DFT results

amorphous 3:1:1 indium-gallium-zinc oxide, In atom (bonded to 5 O; 2.71 Å from the defect) at interstitial H (charge -1; as H on metal; nearest metals Zn at 1.6 Å, In at 2.0 Å, In at 2.7 Å, Ga at 3.1 Å and In at 3.4 Å) / r2SCAN (remark: such values missed their lab check, which had only other elements; a learned potential made the glass; usually not the lowest form at this charge) / ¹¹⁵In nuclear quadrupole coupling constant (C_Q) 285 MHz / EFG tensor asymmetry 0.74
ordered Hf$_{0.5}$Zr$_{0.5}$O$_{2}$ (Pc), zinc on the hafnium site, polar orthorhombic phase, Hf and Zr in alternate (001) planes, charge -1, spin 1/2, about C1 symmetry, nucleus: O with 1 Hf at 2.00 Å, 1 Zr at 2.09 Å and 1 Zn at 2.16 Å, 2.68 Å from the atom with the most spin / r2SCAN on HSE06 geometries (remark: this charge is never the stable one) / integrated spin magnetization in the atom's Voronoi volume 0.061 electrons